DFT results

[r2SCAN+rVV10] MgS [Pm-3n, #223]: formation energy relative to the convex hull = 173 meV atom⁻¹, crystal binding energy relative to isolated atoms = 3.97 eV per atom, mass density = 1.69 g/cm3; vs experiment: MgS (Fm-3m): cohesive energy = 185 kcal/mol (six-coordinate structure), density = 2.66 g/cm³ (calculated from X-ray cell)
[r2SCAN+rVV10] C8H12MnN10O2 [Cc, #9]: single-crystal elastic constant C46 = 3.2 GPa
[DFT-r2SCAN] Ca2ZnGa7 [P-4m2, #115]: λ at the reflectance dip = 740 nm, R at the reflectance dip = 51 %
[r2SCAN+rVV10] TlAg2RuCl6 [R-3]: Ru NQCC (absolute value) = 197 MHz, highest NQR transition frequency for Ru = 58.9 MHz, electric field gradient V_zz at Cl = 12.3 ×10²¹ V/m², EFG asymmetry parameter η at the Cl site = 0.12, Cl NQCC (absolute value) = 24.3 MHz, highest NQR transition frequency for Cl = 12.2 MHz